Computed values

1. Si$_3$Ge$_2$Sn (space group P1), V$_\text{Ge}$[0] defect (next to 2 Ge and 2 Si), 48-atom cell, from the pure elements: r2SCAN meta-GGA (remark: doubtful: a label or description may not fit the structure that was computed) E$_{form}$ 1.3 eV
2. BaPd$_2$Ga (space group Pmmn), V$_\text{Pd}$[0] defect, 32-atom cell, from the pure elements: HSE06 hybrid DFT (remark: doubtful: it includes the strain energy of another functional's geometry) E$_{form}$ 1.5 eV
3. Y$_3$TiGa$_{12}$ (space group P4/mmm), Ga$_\text{i}$[0] defect, 32-atom cell, from the pure elements: DFT (PBEsol) E$_{form}$ 0.7 eV
4. In$_2$GaP$_3$ (space group Cm), V$_\text{In}$[0] defect (site 3 of 4), 36-atom cell, from the pure elements: r2SCAN meta-GGA (remark: doubtful) E$_{form}$ 4.4 eV